Computed values

LDA run on PtSi4P4 in P1, Ge substituting for Si (site 4 of 4), 1 in 16 (remark: doubtful: it includes the strain energy of another functional's geometry) finished: energy of substitution = 0.46 eV
vdW-DF-C09 run on Hf2Zr3S7Se3, Ti_Hf center (next to 2 S and 4 Se) in a sheet, 1 in 4 finished: E_vac − E_VBM = 6.07 eV